{"formula": "yttrium ruthenium phosphide YRu2P2", "sg": "I4/mmm, #139", "xc": "DFT (r2SCAN)", "vibrational Helmholtz energy A_vib at 50 K [meV atom⁻¹]": 43, "vibrational Helmholtz energy A_vib at 100 K [meV atom⁻¹]": 41, "vibrational Helmholtz energy A_vib at 200 K [meV atom⁻¹]": 28, "vibrational Helmholtz energy A_vib at 298 K [meV atom⁻¹]": 5, "vibrational Helmholtz energy A_vib at 600 K [meV atom⁻¹]": -105, "vibrational Helmholtz energy A_vib at 1000 K [meV atom⁻¹]": -309}